Task: estimate the transition-state theory on ωB97M-V//r2SCAN+rVV10 result for the reaction [C2H6N]* + HfCl4 → Cl* + [C2H6N]HfCl3* at a full inhibitor layer of (dimethylamino)trimethylsilane (bound by SiMe3(NMe2) → SiC3H9* + C2H6N*; 0.8 per nm²) on bare a-HfO₂ (1.19 nm² surface unit cell, gas-phase pressure of 10 Pa) (remark: not checked against measurements; a higher saddle may lie on the way; an upper limit; in the adsorbed product the ligand only bridges to the surface; one patch of a glass that a learned potential made; other bonds change too; with estimated vibrations).
Answer: log10 of the net rate per site in s⁻¹ at 150 °C, ignoring competing reactions 4.2, log10 of the net rate per site in s⁻¹ at 250 °C, ignoring competing reactions 4.1 and log10 of the net rate per site in s⁻¹ at 350 °C, ignoring competing reactions 4.1

Q: What does transition-state theory on rev-vdW-DF2//r2SCAN+rVV10 give for the reaction [C2H3O2]* + MoF6 → F* + [C2H3O2]MoF5* at a full inhibitor layer of acetic acid (bound by AcOH → C2H3O2* + ½ H2; 7.4 per nm²), less one molecule per cell, on bare W(110) (1.48 nm² cell, gas at 10 Pa) (remark: not checked against measurements; each molecule is taken to wait as the bound ion; from a constrained structure, not a true saddle; its electronic state is in doubt; the adsorbed precursor is ionized, so this holds only at about one per cell; the final products' energy is unknown; with estimated vibrations)?
A: The log10 of the net rate per site in s⁻¹ at 250 °C, ignoring competing reactions is -18.7, the log10 of the net rate per site in s⁻¹ at 400 °C, ignoring competing reactions is -12.4 and the log10 of the net rate per site in s⁻¹ at 550 °C, ignoring competing reactions is -9.9.

Task: estimate the transition-state theory on rev-vdW-DF2//r2SCAN+rVV10 result for the reaction C5H13O2Si* + H2O → C5H14O3Si + H* at a full inhibitor layer of trimethoxy(propyl)silane (bound by Si(nPr)(OMe)3 + H* → SiC5H13O2* + CH4O; 2.8 per nm²) on non-crystalline SiO₂ with 4.1 surface OH groups per square nanometer (1.45 nm² surface unit cell, gas-phase pressure of 10 Pa) (remark: r2SCAN+rVV10 missed its lab check on layers' densities and losses; one patch of a glass that a learned potential made; the loss may only thin the layer; the slab has a lower form).
Answer: log10 of the net rate per site in s⁻¹ at 150 °C, ignoring competing reactions -11.0, log10 of the net rate per site in s⁻¹ at 250 °C, ignoring competing reactions -8.9, log10 of the net rate per site in s⁻¹ at 350 °C, ignoring competing reactions -7.5 and log10 of the net rate per site in s⁻¹ at 450 °C, ignoring competing reactions -6.4

Q: What does transition-state theory on optB88-vdW//r2SCAN+rVV10 give for the reaction N-H* + Ru(tmm)(CO)3 → N-Ru(CO)3(tmm·H)* (Ru(tmm)(CO)3 = tricarbonyl(trimethylenemethane)ruthenium) at a full inhibitor layer of butyltrihydroxysilane (bound by Si(nBu)(OH)3 + NH2* → SiC4H11O3* + NH3; 3.4 per nm²) on a-Si₃N₄ with 4.3 NH₂/nm² and 4.3 NH/nm² (1.16 nm² surface unit cell, gas-phase pressure of 10 Pa) (remark: not checked against measurements; from a constrained structure, not a true saddle; its edge-sharing tetrahedra may be unusually reactive; one patch of a glass that a learned potential made; the final products' energy is unknown; the slab has a lower form; with estimated vibrations)?
A: The log10 of the net rate per site in s⁻¹ at 150 °C, ignoring competing reactions is -45.9, the log10 of the net rate per site in s⁻¹ at 250 °C, ignoring competing reactions is -37.2 and the log10 of the net rate per site in s⁻¹ at 350 °C, ignoring competing reactions is -31.3.

Q: What does transition-state theory on r2SCAN+rVV10 give for the reaction MoCp2H2 → MoH(C5H5)2* + H* (MoCp2H2 = bis(cyclopentadienyl)dihydridomolybdenum) at a full inhibitor layer of bis(dimethylamino)dimethylsilane (bound by SiMe2(NMe2)2 → SiC6H17N2* + ½ H2; 2.0 per nm²) on Mo (110), bare (1.54 nm² surface unit cell, gas-phase pressure of 10 Pa) (remark: not checked against measurements; from a constrained structure, not a true saddle; other bonds change too; the inhibitors move aside, over an unknown barrier; the top may be a constrained point on the way into the layer; with estimated vibrations)?
A: The log10 of the net rate per site in s⁻¹ at 150 °C, ignoring competing reactions is -11.2, the log10 of the net rate per site in s⁻¹ at 250 °C, ignoring competing reactions is -9.3 and the log10 of the net rate per site in s⁻¹ at 350 °C, ignoring competing reactions is -7.9.

Q: What does transition-state theory on rev-vdW-DF2//r2SCAN+rVV10 give for the reaction [C4H4N]* + Hf(NMe2)4 → NMe2* + [C4H4N]Hf(NMe2)3* (Hf(NMe2)4 = tetrakis(dimethylamido)hafnium) at a full inhibitor layer of pyrrole (bound by pyrrole → C4H4N* + ½ H2; 4.0 per nm²), less one molecule per cell, on Cu (111), bare (1.48 nm² surface unit cell, gas-phase pressure of 10 Pa) (remark: not checked against measurements; the product can fall back, so it assumes a further step that takes 1 s; with estimated vibrations)?
A: The log10 of the net rate per site in s⁻¹ at 150 °C, ignoring competing reactions is -6.3, the log10 of the net rate per site in s⁻¹ at 250 °C, ignoring competing reactions is -8.6 and the log10 of the net rate per site in s⁻¹ at 350 °C, ignoring competing reactions is -10.2.

Q: What does transition-state theory on rev-vdW-DF2//r2SCAN+rVV10 give for the reaction MoO2Br2 → MoO2Br* + Br* (opening one of the surface's Si-Si bonds) on Si(100)-(2×1), with one H on each dimer atom (1.18 nm² cell, gas at 10 Pa) (remark: this method missed its lab check on sticking probabilities; a lower path may exist; the product can fall back, so it assumes a further step that takes 1 s; with estimated vibrations)?
A: The log10 of the net rate per site in s⁻¹ at 150 °C, ignoring competing reactions is -17.6, the log10 of the net rate per site in s⁻¹ at 250 °C, ignoring competing reactions is -16.7, the log10 of the net rate per site in s⁻¹ at 350 °C, ignoring competing reactions is -16.2 and the log10 of the net rate per site in s⁻¹ at 450 °C, ignoring competing reactions is -15.9.

Task: estimate the transition-state theory on ωB97M-V//r2SCAN+rVV10 result for the reaction O-H* + MoOF4 → O-MoOF3* + HF on non-crystalline TiO₂ with 4.1 surface OH groups per square nanometer (1.46 nm² surface unit cell, gas-phase pressure of 10 Pa) (remark: r2SCAN+rVV10 missed its lab check on sticking probabilities; one patch of a glass that a learned potential made).
Answer: log10 of the net rate per site in s⁻¹ at 150 °C, ignoring competing reactions 4.2, log10 of the net rate per site in s⁻¹ at 250 °C, ignoring competing reactions 4.2, log10 of the net rate per site in s⁻¹ at 350 °C, ignoring competing reactions 3.9 and log10 of the net rate per site in s⁻¹ at 450 °C, ignoring competing reactions 3.4